DFT results

Within LAK on r²SCAN geometries, an O atom (bonded to 2 In and 2 Zn; 2.62 Å from the defect) at an O vacancy holding two H (charge 0; as two H on metals; the missing O was bonded to 2 In and 2 Zn; nearest metals Zn at 1.9 Å, Zn at 2.3 Å, In at 2.4 Å, In at 2.6 Å and Zn at 2.7 Å) in amorphous InZnO_x (In/Zn = 1/3) (remark: such values missed their lab check; a learned potential made the glass; includes a lasting rearrangement of the glass) is found to have a nuclear quadrupole coupling constant C_Q of ¹⁷O of 3.05 MHz.
An O atom (bonded to 1 In, 1 Ga and 1 Zn; 2.51 Å from the defect) at interstitial H (charge +1; as a hydroxyl; nearest metals Zn at 2.3 Å, In at 2.5 Å, Zn at 2.6 Å, In at 2.6 Å and In at 2.8 Å) in In-Ga-Zn oxide (amorphous, 2:2:1 metal atomic ratio) was studied in DFT (r2SCAN) (remark: such values missed their lab check; a learned potential made the glass), where its nuclear quadrupole coupling constant C_Q of ¹⁷O equals 5.43 MHz and its EFG asymmetry parameter η equals 0.33.